Computed values

formula & symmetry & method & remark & enthalpy of formation [eV atom⁻¹] \\
\hline
PdPtSe₂O₆ & P1̄ & r2SCAN+rVV10 & - & -0.70 \\
L21 VNi₂Al & - & PBEsol & - & -0.40 \\
Nb₄Ru₅Ni & C2/m & LDA & doubtful: it includes the strain energy of another functional's geometry & -0.19 \\
VTaO₄ & P2₁/c & HSE06 & - & -2.91 \\